First-principles data

crystal	case	theory	¹⁷O quadrupolar coupling constant CQ [MHz]	∫(ρ↑ − ρ↓) dV over the atom's Voronoi cell [electrons]
corundum (Al2O3)	lanthanum at the aluminum position adjacent to an oxygen self-interstitial, charge +2, spin 1, about C1 symmetry, nucleus: O with 3 Al at 1.85 to 1.94 Å, 1 O at 2.10 Å and 1 La at 2.25 Å, 2.1 Å from the atom with the most spin	r2SCAN on HSE06 geometries	-4.75	0.332